First-principles data

Ag2CdSiSe2S2 [C2], (110) slab, top layer a half-occupied layer of Cd, then Se and, on the other side, top layer a half-occupied layer of Cd, then S by r2SCAN → average surface energy of the two slab faces 0.41 J m-2, directionally averaged mean tensile surface stress f -0.1 N/m
CdAlSbSe [R3m], (10-11) slab, top layer Cd, then Sb and, on the other side, top layer Se, then Al by r2SCAN+rVV10 → average surface energy of the two slab faces 0.77 J m-2, directionally averaged mean tensile surface stress f 0.1 N/m
lanthanum indium germanide La3In4Ge [I4/mcm], (110) slab, top layer 2 In, then La and, on the other side, top layer La2In4, then 2 In by r2SCAN → average surface energy of the two slab faces 0.95 J m-2, directionally averaged mean tensile surface stress f 1.6 N/m
antiperovskite Sr3SnO, (100) slab, top layer Sr2O, then SrSn and, on the other side, top layer SrSn, then Sr2O by r2SCAN+rVV10 → average surface energy of the two slab faces 0.98 J m-2, directionally averaged mean tensile surface stress f 0.8 N/m
Sc-Pd-Zn compound ScPd2Zn3 [P6/mmm], (0001) slab, top layer ScPd2, then 3 Zn and, on the other side, top layer 3 Zn, then ScPd2 by r2SCAN → average surface energy of the two slab faces 1.44 J m-2, directionally averaged mean tensile surface stress f 1.1 N/m
zirconium titanium indium nitride Zr2TiInN [P4/mmm], (100) slab, top layer ZrIn, then ZrTiN and, on the other side, top layer ZrTiN, then ZrIn by r2SCAN → average surface energy of the two slab faces 1.66 J m-2, directionally averaged mean tensile surface stress f 2.6 N/m
AgCuPSe4 [I-4], (001) surface, ending in P over 2 Se and, on the other side, ending in 2 Se over AgCu by r2SCAN+rVV10 → average surface energy of the two slab faces 0.46 J m-2, directionally averaged mean tensile surface stress f 0.7 N/m
WCo7 [P-6m2], (0001) surface, ending in WCo3 over 4 Co and, on the other side, ending in 4 Co over WCo3 by r2SCAN → average surface energy of the two slab faces 2.35 J m-2, directionally averaged mean tensile surface stress f 3.1 N/m
La3Al4Ge6 [P-3m1], (0001) surface, ending in Al over Ge and La by r2SCAN → average surface energy of the two slab faces 0.82 J m-2, directionally averaged mean tensile surface stress f 1.5 N/m
Laves phase U2Fe3Ge, (10-11) slab, top layer U, then UFe and, on the other side, top layer 2 Fe, then Ge by r2SCAN → average surface energy of the two slab faces 1.84 J m-2, directionally averaged mean tensile surface stress f 0.5 N/m
silver iron fluoride Ag3FeF8 [P1], (110) slab, top layer Ag, then F and, on the other side, top layer 2 F, then F and F by r2SCAN → average surface energy of the two slab faces 0.15 J m-2, directionally averaged mean tensile surface stress f -0.3 N/m
β-gadolinium dihydride, (100) slab, top layer 2 H, then Gd and, on the other side, top layer Gd, then 2 H by r2SCAN → average surface energy of the two slab faces 1.61 J m-2, directionally averaged mean tensile surface stress f 1.0 N/m
calcium copper iridium oxide Ca3CuIrO6 [C2/c], (110) slab, top layer CaO, then O and, on the other side, top layer O, then Ca by r2SCAN → average surface energy of the two slab faces 1.20 J m-2, directionally averaged mean tensile surface stress f 0.2 N/m
DyCr4Al8 [I4/mmm], (101) surface, ending in DyCr2Al2 over Al and, on the other side, ending in Al over Al and Cr2Al2 by r2SCAN → average surface energy of the two slab faces 1.64 J m-2, directionally averaged mean tensile surface stress f 0.3 N/m
Cu-Ag compound Cu7Ag [Cmmm], (010) slab, top layer 2 Cu, then Cu and, on the other side, top layer CuAg, then 2 Cu by r2SCAN → average surface energy of the two slab faces 1.55 J m-2, directionally averaged mean tensile surface stress f 2.2 N/m
Hf-Zr-In compound Hf3Zr3In2 [Pmmm], (100) slab, top layer Hf2In2, then HfZr3 and, on the other side, top layer HfZr3, then Hf2In2 by r2SCAN → average surface energy of the two slab faces 1.80 J m-2, directionally averaged mean tensile surface stress f 2.3 N/m